PET-OMat-S (machine-learned potential) predicts that Co6CuPd (space group Pmm2) has a ΔE_mix vs. P6̄m2 Co₃Cu and P6̄m2 Co₃Pd of -12.76 meV/atom.